PET-MAD-S 1.6 (machine-learned potential) run on Tl2SrSnTe4 (I-42m) finished: elastic constant C11 = 32.91 GPa, elastic constant C12 = 9.35 GPa, elastic constant C13 = 14.64 GPa, elastic constant C33 = 45.94 GPa, elastic constant C44 = -2.42 GPa
r²SCAN+D3(BJ)-ATM run on CuAlS₂ (P6₃/mmc, no. 194), +1.2% uniaxial strain along [11-20] finished: E_strained − E_unstrained = 0.904 meV atom⁻¹, uniaxial stress σ (positive in tension) = 1.302 GPa